Calculated properties

N2H4* dissociation to 2 NH2* on the Mo(110) surface covered with 1.8 CH2CHCHCH2 per nm², simulation cell of 1.12 nm² in the surface plane | r2SCAN+rVV10//rev-vdW-DF2 (remark: the same calculation in rev-vdW-DF2 missed its lab check on clean surfaces' barriers; the layer has a lower arrangement that the search missed; any barrier to entering the layer is left out) | Ea,app (from the gas-phase reactant) -1.15 eV
the reaction Ru(cymene)(tmm)* → Ru(tmm)* + cymene* on Ru(0001) precovered with 10.1 H per nm², 1.59 nm² cell, cymene: p-cymene, tmm: trimethylenemethane | r2SCAN+rVV10//rev-vdW-DF2 (remark: the same calculation in rev-vdW-DF2 missed its lab check on clean surfaces' barriers; the search may have missed a lower arrangement of the layer; any barrier to entering the layer is left out; DFT didn't follow the whole path) | Ea,app (from the gas-phase reactant) -0.78 eV